According to r2SCAN+rVV10, the reaction Ta-N + H2 → Ta-H + H-N of one molecule with one Ta-N bond in Ta$_{3}$N$_{5}$ glass (mean over 3 typical bonds) (remark: barely checked against measurements; a learned potential made the glass; probably about 0.2 eV too low, to judge by coupled cluster on molecules; the search is unsure in glasses with a metal; many such bonds gave no path; at some sites the attacked bond doesn't fully break) has a TS energy (relative to the isolated molecule and bare glass) of 1.89 eV.

At the PBE0-D3(BJ) on r2SCAN+rVV10 geometries level, the reaction La-O + H2 → La-H + H-O of one molecule with one La-O bond in La$_{2}$O$_{3}$ glass (at one 2.31 Å bond picked as typical, with the attacked La bonded to 5 O, and the leaving O to 4 La at angles of 98°, 103° and 124° to the bond) (remark: barely checked against measurements; a learned potential made the glass; other bonds change too; probably about 0.2 eV too low, to judge by coupled cluster on molecules; the search is unsure in glasses with a metal; the attacked bond doesn't fully break) shows a TS energy (relative to the isolated molecule and bare glass) of 0.69 eV and a ΔE‡ relative to the molecule's lowest minimum beside the bond of 0.16 eV.

According to r2SCAN on r2SCAN+rVV10 geometries, the reaction Si-H + H2S → Si-SH + H2 of one molecule with one Si-H bond in hydrogenated amorphous silicon carbide (SiC:H) with 42% H (modelled as Si40C44H60) (at one 1.5 Å bond picked for a low transition state, with the attacked Si bonded to 1 H and 3 C, and the leaving H to 1 Si) (remark: barely checked against measurements; the glass is a bond-switching model; probably about 0.2 eV too low, to judge by coupled cluster on molecules) has a TS energy (relative to the isolated molecule and bare glass) of 1.84 eV and a ΔE‡ relative to the molecule's lowest minimum beside the bond of 1.54 eV.

At the r2SCAN+rVV10 level, the reaction Si-O + H2S → Si-SH + H-O of one molecule with one Si-O bond in PSG with a 1:8 P:Si atomic ratio (modeled as Si$_{32}$P$_{4}$O$_{74}$) (at one 1.63 Å bond picked for a low product, with the attacked Si bonded to 4 O, and the leaving O to 2 Si at an angle of 137° to the bond) (remark: barely checked against measurements; the glass is a bond-switching model; probably about 0.2 eV too low, to judge by coupled cluster on molecules) shows a TS energy (relative to the isolated molecule and bare glass) of 2.71 eV and a ΔE‡ relative to the molecule's lowest minimum beside the bond of 3.17 eV.

According to r2SCAN+rVV10, the reaction O-AlEt2* + O3 → O-AlEt(CH2CH2-OOOH)* (oxidant's insertion; following O-H* + AlEt3 → O-AlEt2* + C2H6; the grafted Al is bonded to one O and one OH of the surface) on α-cristobalite SiO$_{2}$(101) with 4.9 Q3 silanols (single Si-OH) per nm² (1.63 nm² cell) (remark: not checked against measurements; a higher saddle may lie on the way; a lower path may exist; a spin crossing wasn't calculated; one determinant describes ozone poorly) has a transition state energy with respect to the isolated reactants of -0.72 eV and a backward barrier from an intermediate of 1.79 eV.

According to rev-vdW-DF2 on r2SCAN+rVV10 geometries, the reaction Y-O + H2 → Y-H + H-O of one molecule with one Y-O bond in Y$_{2}$O$_{3}$ glass (at one 2.28 Å bond picked for a low product, with the attacked Y bonded to 6 O, and the leaving O to 4 Y at angles of 89°, 100° and 134° to the bond) (remark: barely checked against measurements; a learned potential made the glass; other bonds change too; probably about 0.2 eV too low, to judge by coupled cluster on molecules; the search is unsure in glasses with a metal; the attacked bond doesn't fully break) has a TS energy (relative to the isolated molecule and bare glass) of 0.64 eV and a ΔE‡ relative to the molecule's lowest minimum beside the bond of 0.34 eV.

According to r2SCAN on r2SCAN+rVV10 geometries, the reaction Si-N + CH3OH → Si-OCH3 + H-N of one molecule with one Si-N bond in SiBCN glass (H atomic fraction 8%, model stoichiometry Si$_{28}$B$_{24}$N$_{54}$C$_{8}$H$_{10}$) (at one 1.84 Å bond picked for a low transition state and for a low product, with the attacked Si bonded to 4 N, and the leaving N to 3 Si at angles of 108° and 129° to the bond) (remark: barely checked against measurements; the glass is a bond-switching model; this glass's gap and easiest reactions may be those of defects; probably about 0.2 eV too low, to judge by coupled cluster on molecules) has a TS energy (relative to the isolated molecule and bare glass) of -0.23 eV and a ΔE‡ relative to the molecule's lowest minimum beside the bond of 0.42 eV.

According to rev-vdW-DF2 on r2SCAN+rVV10 geometries, the reaction W-O + HCl → W-Cl + H-O of one molecule with one W-O bond in amorphous WO3 (lowest found in a search over such bonds) (remark: barely checked against measurements; a learned potential made the glass; its cells are open ones, with large voids; probably about 0.2 eV too low, to judge by coupled cluster on molecules; the search is unsure in glasses with a metal; the molecule may have easier ways to react; the attacked bond doesn't fully break) has a TS energy (relative to the isolated molecule and bare glass) of -0.11 eV.